DFT results

| crystal | case | method | remark | result |
|---|---|---|---|---|
| a-In–Ga–Zn–O with cation ratio In:Ga:Zn = 5:1:3 | Zn atom (bonded to 3 O; to 4 O without the defect; 1.67 Å from the defect) at an O vacancy (charge 0; the missing O was bonded to 1 Ga and 2 Zn; nearest metals Ga at 1.6 Å, Zn at 1.7 Å, Zn at 1.7 Å, Zn at 3.0 Å and Zn at 3.2 Å) | r²SCAN | such values missed their lab check; a learned potential made the glass | electric quadrupole interaction constant C_Q(⁶⁷Zn) -13.6 MHz; asymmetry parameter η of the electric field gradient tensor 0.51 |
| amorphous InGaZnO4 | Zn atom (bonded to 4 O; 3.01 Å from the defect) at an O vacancy holding two H (charge 0; as two H on metals; the missing O was bonded to 3 In and 1 Zn; nearest metals Zn at 1.9 Å, In at 2.2 Å, In at 2.2 Å, In at 2.3 Å and Zn at 3.0 Å) | r²SCAN | such values missed their lab check; a learned potential made the glass | electric quadrupole interaction constant C_Q(⁶⁷Zn) -14.0 MHz; asymmetry parameter η of the electric field gradient tensor 0.34 |
| a-In–Ga–Zn–O with cation ratio In:Ga:Zn = 1:1:4 | Zn atom (neighbours O at 1.92, 1.99, 2.06 and 2.16 Å; nearest metal Ga at 2.88 Å; 2.24 Å from the defect) at an O vacancy (charge +2; the missing O was bonded to 1 Ga and 3 Zn; nearest metals Zn at 2.2 Å, Zn at 2.4 Å, Ga at 2.4 Å, Zn at 2.6 Å and Ga at 3.1 Å) | HSE06 on r2SCAN geometries | such values missed their lab check; a learned potential made the glass | electric quadrupole interaction constant C_Q(⁶⁷Zn) 50.1 MHz; asymmetry parameter η of the electric field gradient tensor 0.48 |
| a-InZnO (In:Zn = 1:5) | Zn atom (bonded to 4 O; 3.62 Å from the defect) at an O vacancy holding two H (charge +2; as one H on metal and a hydroxyl; the missing O was bonded to 3 In; nearest metals In at 2.1 Å, In at 2.2 Å, In at 2.9 Å, Zn at 3.5 Å and In at 3.6 Å) | HSE06 on r2SCAN geometries | such values missed their lab check; a learned potential made the glass | electric quadrupole interaction constant C_Q(⁶⁷Zn) 23.7 MHz |
| amorphous In-Zn oxide (In:Zn = 2:1) | Zn atom (neighbours O at 1.90, 1.92 and 2.00 Å; H at 1.76 Å; nearest metal Zn at 3.13 Å; 1.76 Å from the defect) at an O vacancy holding one H (charge +1; as H on metal; the missing O was bonded to 3 In and 1 Zn; nearest metals Zn at 2.2 Å, In at 2.2 Å, In at 2.3 Å, In at 2.3 Å and Zn at 3.4 Å) | LAK on r2SCAN geometries | such values missed their lab check; a learned potential made the glass; the sign means little, as η is near 1 | electric quadrupole interaction constant C_Q(⁶⁷Zn) 21.2 MHz; asymmetry parameter η of the electric field gradient tensor 0.96 |
| a-In–Ga–Zn–O with cation ratio In:Ga:Zn = 1:1:2 | Zn atom (bonded to 4 O; 2.40 Å from the defect) at interstitial H (charge -1; as a hydroxyl; nearest metals Zn at 2.3 Å, Zn at 2.4 Å, In at 2.5 Å, Zn at 2.8 Å and Zn at 3.1 Å) | LAK on r2SCAN geometries | such values missed their lab check; a learned potential made the glass; metals trap two of the electrons, and in HSE06 such forms are almost never as stable as charge +1 | electric quadrupole interaction constant C_Q(⁶⁷Zn) -16.7 MHz |
| amorphous Ga-Zn oxide (Ga:Zn = 1:2) | Zn atom (bonded to 4 O at 1.88 to 2.04 Å), defect-free, quenched sample 2 | r2SCAN with semicore states | such values missed their lab check; a learned potential made the glass | electric quadrupole interaction constant C_Q(⁶⁷Zn) 32.1 MHz |
| a-In–Ga–Zn–O with cation ratio In:Ga:Zn = 3:1:2 | Zn atom (bonded to 4 O; 3.67 Å from the defect) at interstitial H (charge -1; as a hydroxyl; nearest metals In at 2.6 Å, In at 2.7 Å, In at 3.0 Å, In at 3.0 Å and In at 3.1 Å) | LAK on r2SCAN geometries | such values missed their lab check; a learned potential made the glass; the structure isn't a minimum in HSE06; it may ionize in a larger cell; metals trap two of the electrons, and in HSE06 such forms are almost never as stable as charge +1; includes a lasting rearrangement of the glass | electric quadrupole interaction constant C_Q(⁶⁷Zn) 32.6 MHz |
| amorphous In-Zn oxide (In:Zn = 1:3) | Zn atom (bonded to 4 O at 1.89 to 2.22 Å), defect-free, quenched sample 4 | HSE06 on r2SCAN geometries | such values missed their lab check; a learned potential made the glass | electric quadrupole interaction constant C_Q(⁶⁷Zn) 35.8 MHz |
| amorphous In-Ga-Zn oxide (In:Ga:Zn = 1:2:1) | Zn atom (bonded to 4 O at 1.92 to 2.04 Å), defect-free, quenched sample 4 | LAK on r2SCAN geometries | such values missed their lab check; a learned potential made the glass | electric quadrupole interaction constant C_Q(⁶⁷Zn) 27.3 MHz |
| a-In–Ga–Zn–O with cation ratio In:Ga:Zn = 1:3:6 | Zn atom (bonded to 4 O; 3.72 Å from the defect) at interstitial H (charge -1; as a hydroxyl; nearest metals Zn at 2.4 Å, Zn at 2.4 Å, Zn at 2.6 Å, Ga at 2.7 Å and Ga at 2.8 Å) | r²SCAN | such values missed their lab check; a learned potential made the glass; metals trap two of the electrons, and in HSE06 such forms are almost never as stable as charge +1; includes a lasting rearrangement of the glass | electric quadrupole interaction constant C_Q(⁶⁷Zn) 32.7 MHz; asymmetry parameter η of the electric field gradient tensor 0.24 |